Computed values

With WC, we obtain for NbAgCo4 (F-43m) (on the lattice of NbAgCu4) an average DOS within approximately ±0.2 eV of the Fermi level of 1.474 states/eV per atom, an electron spin polarization in an energy window around EF of -60.38 % and a maximum atom-resolved spin moment of 1.152 Bohr magnetons. Calculations on V2S3Se (Pm) with HSE06 (remark: doubtful: it includes the strain energy of another functional's geometry) yield a ΔHf of -0.98 eV atom⁻¹. Calculations on CuAlTe2 (Pm) with r²SCAN+D3(BJ) yield a lowest ω_opt(Γ) (< 0 if imaginary) of 22.23 1/cm. With HSE06, we obtain for KNa2POS3 (Cm) (+1.5% biaxial strain in the (001) plane) a theoretical min. direct gap of 4.373 eV.